DFT results

SnSi4C5 in I-4, at 6 GPa by GFN1-xTB (tight binding) → volume 11.3 Å³/atom
Bi3SbSTe5 in P1, no. 1, shear strain of +2.25% between the [010] and [100] directions by HSE06@PBE → calculated smallest direct gap 0.589 eV
YLaAl2O6 in P-3m1 by LDA (remark: doubtful: it includes the strain energy of another functional's geometry) → energy of formation -3.47 eV/atom
PdCoSi in P-62m, no. 189 by LDA → volume 11.9 Å³/atom
L12 Fe3Ga by SevenNet-l3i5 (machine-learned potential) → lowest optical phonon at the zone centre (negative if imaginary) 161.4 cm⁻¹
HfO2 in P4_2/nmc, no. 137 by PBEsol → energy relative to the Pbca structure 37.48 meV/atom
TiGeO4 in Cmmm, no. 65 by rigid-ion Morse (force field) → volume 9.9 Å³/atom
Sc3TaO7 in C2221 by PBEsol → hole mass (harmonic mean over directions) 1.875 m_e
B2 RuTi in Pm-3m by LDA → density of states within about 0.2 eV of the Fermi level 0.277 states/eV per atom, mean Fermi velocity 6.859 10⁵ m/s
VSe2, free-standing 2D crystal by PBE → density of states within about 0.2 eV of the Fermi level 0.500 states/eV per atom, spin polarisation near the Fermi level -12.37 %, largest spin moment on one atom 0.671 μB
SiGe3N4O2 in P1, no. 1, [010] axis strained uniaxially by -0.8% by PBE → lattice constant a 5.107 Å, lattice constant b 5.431 Å, lattice constant c 5.489 Å, density 4.067 g/cm³, mean distance to the nearest neighbour 1.744 Å, shortest distance from Si to its first shell of neighbours 1.640 Å
PtCu5 in C2/m, no. 12 by EAM (force field) → volume 11.8 Å³/atom